First-principles data

OH-terminated α-Al2O3(0001) with terminal and bridging OH densities of 5.1 and 5.1 nm⁻², respectively, Si atom (in SiH3; bonded to 3 H, and to O of the surface) of the adsorbed product of the step O-H* + SiH3(NiPr2) → O-SiH3* + HNiPr2, at a coverage of 0.73/nm²; r2SCAN+rVV10 (remark: the product may have lower forms); shortest Si–H bond length 1.48 Å; max. Si-H bond distance 1.50 Å; adsorbate–substrate bond distance d(Si–O) 1.62 Å; Δz above the uppermost heavy atom of the adsorbate-free surface 1.3 Å
clean (101) face of TiO2 in the anatase structure, Si atom (in H2ISi; bonded to 2 H and I, and to O of the surface) of reacted SiH2I2 (split into H2ISi (on O and Ti) and I (on Ti)), at a coverage of 0.86/nm²; r2SCAN+rVV10 (remark: other products may be lower); shortest Si–H bond length 1.47 Å; max. Si-H bond distance 1.49 Å; d(Si–I) 2.48 Å; adsorbate–substrate bond distance d(Si–O) 1.63 Å; Δz above the uppermost heavy atom of the adsorbate-free surface 1.5 Å